DFT results

the Ac3AsS3(01-12) surface in R3c, No. 161 was studied in r2SCAN meta-GGA, where its specific surface energy equals 0.8 J/m2.
The (51-2) face of beryllium aluminum carbide (Be3Al2C3) in Cm, No. 8 was studied in r2SCAN meta-GGA, where its specific surface energy equals 1.9 J/m2.
The (131) surface of Ca2PaN3 in C2/m was studied in r2SCAN meta-GGA, where its specific surface energy equals 0.9 J/m2.
Within r2SCAN meta-GGA, the (001) surface of NiPd4Al in Cmmm is found to have a specific surface energy of 1.7 J/m2.
the KAg3GaTa3O12(11-1) surface in P2_1/m, No. 11 was studied in DFT (PBEsol), where its specific surface energy equals 0.9 J/m2.
Within r2SCAN+rVV10, the (100) face of Sr4Bi3 intermetallic in I-43d, No. 220 is found to have a specific surface energy of 0.6 J/m2.
the TiAl3-type TaPd3(001) surface was studied in r2SCAN meta-GGA, where its specific surface energy equals 2.1 J/m2.
Within r2SCAN meta-GGA, the Hf(CN2)2(001) surface in C2/c, No. 15 is found to have a specific surface energy of 0.4 J/m2.
Within r2SCAN meta-GGA, the (100) face of thallium gallium titanium oxide (Tl9GaTi3O12) in Pm, No. 6 is found to have a specific surface energy of 0.2 J/m2.
The (151) surface of Nd5NSe4 in C2/m was studied in DFT (PBEsol), where its specific surface energy equals 0.6 J/m2.
The (103) face of lithium bismuth oxide (LiBiO3) in Pnna, No. 52 was studied in r2SCAN meta-GGA, where its specific surface energy equals 1.0 J/m2.
Within r2SCAN+rVV10, the (11-1) surface of Ba4Sb2Te in Cc (remark: may be polar) is found to have a specific surface energy of 0.7 J/m2.